We ran r2SCAN+rVV10 on the neutral tellurium self-interstitial (Teᵢ) in ZrPdTe₄ in P-3m1, #164 (24 atoms/cell) and found that its largest displacement magnitude among host-lattice atoms is 0.374 Å.